Al1 Ga1 N1 P1 (space group R3m, no. 160), (11$\bar{2}$0)-oriented surface, 8.7 Å film / GGA-PBE / surface formation energy: 0.3 J m⁻²
GaAl4As5 (space group Imm2), (100) surface, 6.0 Å film / GGA-PBEsol / surface formation energy: 0.8 J m⁻²
TaNb2N3 (space group P-62m), (10-10) surface, 8.9 Å film / r²SCAN+rVV10 (remark: doubtful: it includes the strain energy of another functional's geometry) / surface formation energy: 3.2 J m⁻²
In2GaNAs2 (space group Imm2), (100) surface, 5.8 Å film / GGA-PBEsol / surface formation energy: 0.5 J m⁻²
D022 NbAl3 (space group I4/mmm), (100) surface, 7.7 Å film / GGA-PBE (remark: doubtful: it includes the strain energy of another functional's geometry) / surface formation energy: 2.0 J m⁻²
SrPdCdGa2 (space group P4/nmm), (110) surface, 6.6 Å film / revPBE (remark: doubtful: it includes the strain energy of another functional's geometry) / surface formation energy: 0.8 J m⁻²
Ga2 Ta3 (space group P4/mbm, no. 127), (100)-oriented surface, 10.2 Å film / RPBE (remark: doubtful: it includes the strain energy of another functional's geometry) / surface formation energy: 2.4 J m⁻²
ordered Ba$_{0.5}$Ca$_{0.5}$Si$_{2}$ (space group C222$_{1}$, no. 20), (110)-oriented surface, 19.5 Å film / PET-OMAD-S (machine-learned potential) / surface formation energy: 0.7 J m⁻²